Calculated properties

At the DFT-PBEsol level, Sr substituting for La (15-fold site) in La3Cu (Pnma) (1 in 24) shows a substitution energy of 0.3 eV.
At the SevenNet-0 (machine-learned potential) level, platinum substituting for vanadium (Pt(V)) in B2 VRu (1 in 16) shows a substitution energy of -0.2 eV.
According to vdW-DF2, Zr substituting for Y (site 2 of 2) in Y3ScPt12 (P4/mmm) (1 in 6) (remark: doubtful: it includes the strain energy of another functional's geometry) has a substitution energy of 0.2 eV.
At the DFT-PBEsol level, Ta2Ge (No. 140) shows a density of states within about 0.2 eV of the Fermi level of 0.585 states/eV per atom.
At the DFT-PBEsol level, P substituting for B in Ta2FeB2 (P4/mbm) (1 in 12) shows a substitution energy of 0.4 eV.
According to HISS, SrIr4Ga2Ge4 (No. 121) has a calculated band gap of 0.4 eV.
At the DFT-r2SCAN level, a neutral carbon self-interstitial (C(i)) in Hf4C3O (No. 65) (32-atom cell) shows a density of states within about 0.4 eV of the Fermi level of 0.205 states/eV per atom.
At the DFT-HSE06 level, a neutral vacant germanium site (Va(Ge)) in Ni3GeSi2 (No. 11) (24-atom cell) shows a density of states within about 0.4 eV of the Fermi level of 0.189 states/eV per atom.
According to HSE12, Pt6Ni5Al(100) surface (No. 12) (19.4 Å film) has a calculated band gap of 0.0 eV.
According to r2SCAN+SOC, neutral hydrogen in an interstitial position (H(i)) in Au2AgCuIn2 (No. 115) (24-atom cell) has a density of states within about 0.4 eV of the Fermi level of 0.353 states/eV per atom.
At the DFT-HSE06 level, Sc6GeS5(010) surface (No. 12) (16.5 Å film) shows a work function of 2.8 eV.
According to vdW-DF2, Ga3B2P3Sb2 (R3m) (remark: doubtful: it includes the strain energy of another functional's geometry) has an energy of formation of 0.1 eV/atom.
At the SevenNet-0 (machine-learned potential) level, N substituting for O in Hf3ZrO (Pm-3m) (1 in 8) shows a substitution energy of 1.1 eV.
According to r2SCAN-L, carbon substituting for nitrogen (C(N)) in Hf3ZrN (No. 221) (1 in 8) has a density of states within about 0.4 eV of the Fermi level of 0.905 states/eV per atom.
At the DFT-HSE06 level, ordered Cd0.2Hg0.8Se0.4Te0.6(100) surface (No. 119) (4.5 Å film) shows an electron affinity of 3.8 eV.
According to DFT-PBEsol, Cs2MoOBr5(100) surface (No. 107) (11.2 Å film) has an electron affinity of 4.9 eV.
According to r2SCAN+rVV10, the (110) surface of BeTlCl3 (C2/m) (6.8 Å film) has a surface energy of 0.2 J/m2.
According to DFT-HSE06, a neutral vacant strontium site (Va(Sr)) in Sr2Pt3Sn (No. 166) (24-atom cell) has a density of states within about 0.4 eV of the Fermi level of 0.341 states/eV per atom.
At the DFT-r2SCAN level, Ga2BP3(010) surface (No. 8) (10.9 Å film) shows a calculated band gap of 0.5 eV.
According to DFT-HSE06, NaLiTe(010) surface (No. 62) (11.4 Å film) has a surface energy of 0.4 J/m2.
According to N12, Ir3Se2Te4(110) surface (No. 12) (15.4 Å film) has a work function of 4.7 eV.
According to DFT-HSE06, a neutral Zn-on-Pt antisite in Pt2CuZn (P4/mmm) (32-atom cell, from the pure elements) (remark: doubtful: it includes the strain energy of another functional's geometry) has a defect formation energy of -0.2 eV.
At the DFT-r2SCAN level, YScTa2Ir4Sb3P (No. 6) shows a volume of 20 Å³/atom.
At the DFT-HSE06 level, iridium substituting for niobium (Ir(Nb)) in orthorhombic perovskite KNbO3 (1 in 6) shows a calculated gap between filled and empty levels of 1.381 eV, a net spin moment of the cell of 2 μB and a largest spin moment on one atom of 0.900 μB.